Simulation summary

harmonic transition-state theory on optB88-vdW//rev-vdW-DF2 run on reaction Ni(EtCp)2* → Ni(cyclo[C(CHCH3)CHCHCHCH])(EtCp)* + H* on Ni/Si-terminated NiSi(111) precovered with 7.8 Ni per nm², supercell area of 1.54 nm² (remark: the same calculation in rev-vdW-DF2 missed its lab check on clean surfaces' barriers; an adsorbate's ring lies on the surface, and has nearly left its metal; may be too fast, as any rise to the separated fragments isn't counted) finished: base-10 logarithm of the forward reaction rate constant in s⁻¹ at 200 °C = 6.5, base-10 logarithm of the forward reaction rate constant in s⁻¹ at 300 °C = 7.8, base-10 logarithm of the forward reaction rate constant in s⁻¹ at 400 °C = 8.7
harmonic transition-state theory on RPBE//rev-vdW-DF2 run on the reaction Zn(C2H5)2* → Zn(C2H5)* + C2H5* on Ru(0001) precovered with 3.1 Me-amd per nm², 1.59 nm² cell, Me-amd: N,N'-dimethylacetamidinate (remark: may be too fast, as any rise to the separated fragments isn't counted; the reactant is unbound in this method, so this means little) finished: base-10 logarithm of the forward reaction rate constant in s⁻¹ at 200 °C = 7.9, base-10 logarithm of the forward reaction rate constant in s⁻¹ at 300 °C = 8.5, base-10 logarithm of the forward reaction rate constant in s⁻¹ at 400 °C = 9.0
harmonic transition-state theory on RPBE//rev-vdW-DF2 run on the reaction Al(C2H5)3* → Al(C2H5)2* + C2H5* on Al/Ni-terminated NiAl(110) precovered with 2.1 PF3 per nm², 0.94 nm² cell (remark: may be too fast, as any rise to the separated fragments isn't counted; the reactant is unbound in this method, so this means little) finished: base-10 logarithm of the forward reaction rate constant in s⁻¹ at 200 °C = 12.2, base-10 logarithm of the forward reaction rate constant in s⁻¹ at 300 °C = 12.3, base-10 logarithm of the forward reaction rate constant in s⁻¹ at 400 °C = 12.4
harmonic transition-state theory on r2SCAN+rVV10//rev-vdW-DF2 run on the reaction SiH3Cl* → SiH3* + Cl* on Si-terminated NiSi2(111) precovered with 1.7 PF3 per nm², 1.15 nm² cell (remark: the same calculation in rev-vdW-DF2 missed its lab check on clean surfaces' barriers; only an estimate, as no saddle converged) finished: base-10 logarithm of the forward reaction rate constant in s⁻¹ at 200 °C = 6.9, base-10 logarithm of the forward reaction rate constant in s⁻¹ at 300 °C = 7.6, base-10 logarithm of the forward reaction rate constant in s⁻¹ at 400 °C = 8.2
harmonic transition-state theory on r2SCAN+rVV10//rev-vdW-DF2 run on SiHCl* dissociation to SiH* + Cl* on the Ti5Si3(0001) surface exposing both Si and Ti (remark: the same calculation in rev-vdW-DF2 missed its lab check on barriers; run without spin, with rev-vdW-DF2's change with spin added; the program warned about an electronic state; no saddle, and the path may rise further) finished: base-10 logarithm of the forward reaction rate constant in s⁻¹ at 200 °C = 11.0, base-10 logarithm of the forward reaction rate constant in s⁻¹ at 300 °C = 11.3, base-10 logarithm of the forward reaction rate constant in s⁻¹ at 400 °C = 11.6, lg(k_rev/s⁻¹) at 300 °C, site-normalised, unit coverages = 1.3
harmonic transition-state theory on r2SCAN+rVV10//rev-vdW-DF2 run on the reaction Al(CH3CH(CH2)CH3)2(dmap)* → Al(CH3CH(CH2)CH3)(dmap)* + CH3CH(CH2)CH3* on Al/Cu-terminated η2-CuAl(001) (axes b < c < a), dmap: 1-dimethylamino-2-propoxide (remark: the same calculation in rev-vdW-DF2 missed its lab check on barriers) finished: base-10 logarithm of the forward reaction rate constant in s⁻¹ at 200 °C = 9.6, base-10 logarithm of the forward reaction rate constant in s⁻¹ at 300 °C = 10.1, base-10 logarithm of the forward reaction rate constant in s⁻¹ at 400 °C = 10.5, lg(k_rev/s⁻¹) at 300 °C, site-normalised, unit coverages = 8.0, log10 of the reactive uptake coefficient per gas-surface collision at T = 300 °C = 0.0
harmonic transition-state theory on RPBE//rev-vdW-DF2 run on CHC* → C2* + H* on the Al-terminated D0₂₃ ZrAl3(110) surface finished: base-10 logarithm of the forward reaction rate constant in s⁻¹ at 200 °C = 4.8, base-10 logarithm of the forward reaction rate constant in s⁻¹ at 300 °C = 6.3, base-10 logarithm of the forward reaction rate constant in s⁻¹ at 400 °C = 7.4, lg(k_rev/s⁻¹) at 300 °C, site-normalised, unit coverages = 8.2
harmonic transition-state theory on RPBE//rev-vdW-DF2 run on CH2NCH2_ads → CH2NCH_ads + H_ads on aluminum-terminated Ni2Al3(10-11) finished: base-10 logarithm of the forward reaction rate constant in s⁻¹ at 200 °C = 5.3, base-10 logarithm of the forward reaction rate constant in s⁻¹ at 300 °C = 6.7, base-10 logarithm of the forward reaction rate constant in s⁻¹ at 400 °C = 7.6, lg(k_rev/s⁻¹) at 300 °C, site-normalised, unit coverages = 6.8
harmonic transition-state theory on RPBE//rev-vdW-DF2 run on step Co(CH3CH(CH2)NC(CH3)NCH(CH3)CH3)* → Co* + CH3CH(CH2)NC(CH3)NCH(CH3)CH3* on the Al/Co-terminated CoAl(110) surface (remark: the program warned about an electronic state; the barrier may be far too high, as the path may not begin at the reactant's lowest pose) finished: base-10 logarithm of the forward reaction rate constant in s⁻¹ at 200 °C = -0.3, base-10 logarithm of the forward reaction rate constant in s⁻¹ at 300 °C = 2.0, base-10 logarithm of the forward reaction rate constant in s⁻¹ at 400 °C = 3.6
harmonic transition-state theory on optB88-vdW//rev-vdW-DF2 run on the reaction Al(CH3)2Cl* → Al(CH3)2* + Cl* on Al-terminated γ-TiAl(110) precovered with 6.6 I per nm², 1.37 nm² cell (remark: the same calculation in rev-vdW-DF2 missed its lab check on clean surfaces' barriers; the surface itself rearranges; the layer rearranges into a higher form than its reference, and a lower one may exist; an adsorbed state may be short-lived; may include a further rebuilding of the surface; may be too fast, as any rise to the separated fragments isn't counted) finished: base-10 logarithm of the forward reaction rate constant in s⁻¹ at 200 °C = 4.6, base-10 logarithm of the forward reaction rate constant in s⁻¹ at 300 °C = 5.9, base-10 logarithm of the forward reaction rate constant in s⁻¹ at 400 °C = 6.8
harmonic transition-state theory on rev-vdW-DF2 run on Hf(NH3)I2* dissociation to Hf(NH3)I* + I* on the HfN(100) surface exposing both Hf and N (remark: this method missed its lab check on barriers) finished: base-10 logarithm of the forward reaction rate constant in s⁻¹ at 200 °C = 8.5, base-10 logarithm of the forward reaction rate constant in s⁻¹ at 300 °C = 9.3, base-10 logarithm of the forward reaction rate constant in s⁻¹ at 400 °C = 9.9
harmonic transition-state theory on optB88-vdW//rev-vdW-DF2 run on the reaction RhCl3* → RhCl2* + Cl* on Rh(111) precovered with 7.9 NH per nm², 1.01 nm² cell (remark: the same calculation in rev-vdW-DF2 missed its lab check on clean surfaces' barriers; the layer rearranges into a higher form than its reference, and a lower one may exist; may be too fast, as any rise to the separated fragments isn't counted) finished: base-10 logarithm of the forward reaction rate constant in s⁻¹ at 200 °C = 9.3, base-10 logarithm of the forward reaction rate constant in s⁻¹ at 300 °C = 10.0, base-10 logarithm of the forward reaction rate constant in s⁻¹ at 400 °C = 10.4, log10(reaction probability per collision from the gas) at 300 °C, site blocking by the layer ignored = 0.0
harmonic transition-state theory on rev-vdW-DF2 run on the reaction cyclo[C(CH2)CHCHCHCH]* + O* → cyclo[C(CH)CHCHCHCH]* + OH* on Ir(100) (remark: this method missed its lab check on barriers) finished: base-10 logarithm of the per-site forward rate constant in s⁻¹ at 200 °C and unit coverages = 0.9, base-10 logarithm of the per-site forward rate constant in s⁻¹ at 300 °C and unit coverages = 2.9, base-10 logarithm of the per-site forward rate constant in s⁻¹ at 400 °C and unit coverages = 4.4, lg(k_rev/s⁻¹) at 300 °C, site-normalised, unit coverages = 3.5
harmonic transition-state theory on RPBE//rev-vdW-DF2 run on the reaction MoCp(CO)2(NO)* + O* → MoCp(CO)(NO)* + CO2* on Mo(111) (remark: an adsorbate's ring lies on the surface, and has nearly left its metal; a much lower path may exist; the path's real top is probably higher; only an estimate, as no saddle converged) finished: base-10 logarithm of the per-site forward rate constant in s⁻¹ at 200 °C and unit coverages = -16.0, base-10 logarithm of the per-site forward rate constant in s⁻¹ at 300 °C and unit coverages = -11.0, base-10 logarithm of the per-site forward rate constant in s⁻¹ at 400 °C and unit coverages = -7.5
harmonic transition-state theory on r2SCAN+rVV10//rev-vdW-DF2 run on SiH3Cl* dissociation to SiH2Cl* + H* on the Si-terminated (011) surface of MnP-type RhSi, axes ordered b < a < c, with a precoverage of 12.6 Si per nm², supercell area of 1.58 nm² (remark: the same calculation in rev-vdW-DF2 missed its lab check on clean surfaces' barriers; the search may have missed a lower arrangement of the layer) finished: base-10 logarithm of the forward reaction rate constant in s⁻¹ at 200 °C = 8.6, base-10 logarithm of the forward reaction rate constant in s⁻¹ at 300 °C = 9.1, base-10 logarithm of the forward reaction rate constant in s⁻¹ at 400 °C = 9.5, lg(k_rev/s⁻¹) at 300 °C, site-normalised, unit coverages = 1.6, log10 of the reactive uptake coefficient per gas-surface collision at T = 300 °C = -3.0
harmonic transition-state theory on optB88-vdW//rev-vdW-DF2 run on CHCCHCC* dissociation to CHCCCC* + H* on the RuAl(110) surface exposing both Al and Ru (remark: the same calculation in rev-vdW-DF2 missed its lab check on barriers) finished: base-10 logarithm of the forward reaction rate constant in s⁻¹ at 200 °C = -1.1, base-10 logarithm of the forward reaction rate constant in s⁻¹ at 300 °C = 1.5, base-10 logarithm of the forward reaction rate constant in s⁻¹ at 400 °C = 3.3, lg(k_rev/s⁻¹) at 300 °C, site-normalised, unit coverages = 6.3